With HSEsol, we obtain for PbSi3C4 (P3m1) a calculated bandgap energy of 1.20 eV.
Calculations on ZrSiC2 (P63mc, hexagonal) with PBE+SOC yield a m_e* of 0.23 mₑ.
With PBEsol+U, we obtain for VHfSe4 (P21/c, monoclinic) a magnetization M of 0.20 μ_B/atom.
Calculations on a sheet of MoSe2 with HSE06 yield a conduction band minimum below the vacuum level of 3.84 eV.
With PBEsol, we obtain for TaFeRu2 (Fm-3m, cubic) a formation enthalpy of -0.14 eV atom⁻¹.
Calculations on HfZrMo2N4 (P-6m2) (+1% biaxial strain in the (0001) plane) with PBE yield a strain perpendicular to the (0001) plane of -0.542 %.
Calculations on WZrGa2O8 (Amm2, orthorhombic) with HSE06 yield a calculated minimum direct band gap of 4.867 eV.
Calculations on SnPbS2 (P4mm, tetragonal) with rev-vdW-DF2 yield a calculated minimum direct band gap of 0.654 eV.